We ran PBEsol on Hf₀.₅Zr₀.₅O₂ with the monoclinic P21/c structure and 6.25% cationic substitution by Ti (clamped to the polar phase's (111) plane at 0% biaxial strain, in its own lowest orientation, one quasi-random Hf15Zr15Ti2O64 cell) (remark: not checked against measurements) and found that its ε_r^S (static, mean) is 26.5, its out-of-plane static dielectric constant at constant strain, long axis about 55° and twofold axis about 55° off the film normal, the normal lying in its acute angle is 22.8, its mean electronic dielectric constant is 5.22, its minimum principal value of the static relative permittivity tensor at fixed strain is 17.7, its intermediate principal component of the static permittivity tensor (clamped) is 25.5 and its maximum principal static dielectric constant, strain-clamped is 36.2.
When polar orthorhombic ZrO₂ whose cation sites are 6.25% La and 3.12% Ce, with 1.56% of the O sites vacant to compensate (stress-free, one quasi-random Zr29La2CeO63 cell) is calculated with r²SCAN, the ε_r^S (static, mean) is 28.1, the clamped static relative permittivity along a (long axis) is 23.3, the low-frequency dielectric constant along [010], clamped cell is 29.3 and the static dielectric tensor component ε_33 at fixed strain, with 3 along the polar axis c is 31.6.
We ran r²SCAN on polar orthorhombic (Pca21) Hf0.5Zr0.5O2 with La on 6.25% of the cation sites, Si on 3.12% of the cation sites and compensating vacancies on 1.56% of the O sites (stress-free, one quasi-random Zr15Hf14La2SiO63 cell) and found that its ε_r^S (static, mean) is 25.0, its clamped static relative permittivity along a (long axis) is 21.4, its low-frequency dielectric constant along [010], clamped cell is 26.9 and its static dielectric tensor component ε_33 at fixed strain, with 3 along the polar axis c is 26.7.
We ran LDA on ZrO₂ in the tetragonal P42/nmc structure with Sc replacing 6.25% of the cations, charge-balanced by vacancies on 1.56% of the O sites (clamped to the polar phase's (001) plane at -2% biaxial strain, in its own lowest orientation, one quasi-random Zr30Sc2O63 cell) (remark: the same calculation in r2SCAN+rVV10 missed its lab check) and found that its ε_r^S (static, mean) is 33.7, its out-of-plane static permittivity at fixed strain, fourfold axis in plane is 41.8, its minimum principal value of the static relative permittivity tensor at fixed strain is 21.3, its intermediate principal component of the static permittivity tensor (clamped) is 37.7 and its maximum principal static dielectric constant, strain-clamped is 42.1.
We ran LDA on ZrO₂ in the tetragonal P42/nmc structure with Be replacing 3.12% of the cations, charge-balanced by vacancies on 1.56% of the O sites (stress-free, one quasi-random Zr31BeO63 cell) (remark: the same calculation in r2SCAN+rVV10 missed its lab check; the cell is held, and may deform if free) and found that its ε_r^S (static, mean) is 37.5, its minimum principal value of the static relative permittivity tensor at fixed strain is 22.4, its intermediate principal component of the static permittivity tensor (clamped) is 43.5 and its maximum principal static dielectric constant, strain-clamped is 46.6.
When tetragonal P42/nmc ZrO₂ with Ce substituting 6.25% of the cations (clamped to the polar phase's (111) plane at +3% biaxial strain, in its own lowest orientation, one quasi-random Zr30Ce2O64 cell) is calculated with r2SCAN+rVV10 (remark: this method missed its lab check; the tetragonal cell is distorted, and is tetragonal only on average), the ε_r^S (static, mean) is 31.4, the static permittivity normal to the film at fixed strain, with its fourfold axis at about 55° to the film's normal is 26.7, the minimum principal value of the static relative permittivity tensor at fixed strain is 20.9, the intermediate principal component of the static permittivity tensor (clamped) is 31.3 and the maximum principal static dielectric constant, strain-clamped is 42.0.
When monoclinic (P21/c) HfO₂ with Gd on 6.25% and Si on 3.12% of cation sites and compensating vacancies on 1.56% of O sites (stress-free, one quasi-random Hf29Gd2SiO63 cell) is calculated with HSE06, the ε_r^S (static, mean) is 17.3, the minimum principal value of the static relative permittivity tensor at fixed strain is 14.8, the intermediate principal component of the static permittivity tensor (clamped) is 17.2 and the maximum principal static dielectric constant, strain-clamped is 19.8.
We ran PBEsol on tetragonal (P42/nmc) ZrO₂ co-doped with 3.12 at.% Lu and 3.12 at.% Ta (cation basis) (stress-free, one quasi-random Zr30LuTaO64 cell) (remark: the same calculation in r2SCAN+rVV10 missed its lab check; functionals disagree widely) and found that its ε_r^S (static, mean) is 59.5, its minimum principal value of the static relative permittivity tensor at fixed strain is 20.3, its intermediate principal component of the static permittivity tensor (clamped) is 76.5 and its maximum principal static dielectric constant, strain-clamped is 81.7.